DFT results

Nb6Cu3Ag (space group Amm2); HSE; N(E) within ~0.4 eV of EF: 0.452 states/eV per atom; excess enthalpy over a mechanical mixture of I4/mmm Nb3Cu2 and I4/mmm Nb3Ag2: 14.04 meV atom⁻¹
SrNbO3 (space group R-3c); r²SCAN; N(E) within ~0.4 eV of EF: 0.258 states/eV per atom
Ba2AuAgAs2 (space group Amm2); r²SCAN; N(E) within ~0.4 eV of EF: 0.053 states/eV per atom; highest Γ-point phonon frequency of the simulation cell: 178.2 1/cm
Hf2Zr3VN6 (space group P-62m); SCAN; N(E) within ~0.4 eV of EF: 0.271 states/eV per atom; spin polarization near the Fermi level: -0.88 %; maximum atom-resolved spin moment: 1.458 Bohr magnetons
ZrV5C6 (space group P4/mmm), fixed ZrTi5C6 cell; WC; N(E) within ~0.4 eV of EF: 0.641 states/eV per atom
C4Nb5Mo3 (space group Cm); GGA-PBEsol; N(E) within ~0.4 eV of EF: 0.431 states/eV per atom; Voigt–Reuss–Hill shear modulus: 138.8 GPa; Young's modulus E in the Hill approximation: 351.2 GPa; highest Γ-point phonon frequency of the simulation cell: 675.8 1/cm; excess enthalpy over a mechanical mixture of P-3m1 CMo2 and P-3m1 CNb2: -29.36 meV atom⁻¹; Poisson's ratio (Hill): 0.265
Sc2InN (space group C2/m); SOGGA11; N(E) within ~0.4 eV of EF: 0.556 states/eV per atom
GeTe2 (space group P21/c); vdW-DF3-opt1; N(E) within ~0.4 eV of EF: 0.325 states/eV per atom
WSi5C6 (space group P3m1); MS-PBEl; N(E) within ~0.4 eV of EF: 0.178 states/eV per atom
HfMo3S5Te3 (space group P3m1); HSE06+D3(BJ); N(E) within ~0.4 eV of EF: 0.140 states/eV per atom; spin polarization near the Fermi level: 19.46 %; Voigt–Reuss–Hill shear modulus: 41.01 GPa; Young's modulus E in the Hill approximation: 102.2 GPa; C11: 175.8 GPa; C12: 72.18 GPa
PdAlSn (space group F-43m); LDA; N(E) within ~0.4 eV of EF: 0.324 states/eV per atom
ordered SrMnSn0.75Ge0.25 (space group I4mm); r²SCAN (remark: not the ground state); N(E) within ~0.4 eV of EF: 0.503 states/eV per atom; spin polarization near the Fermi level: -47.46 %; maximum atom-resolved spin moment: 4.381 Bohr magnetons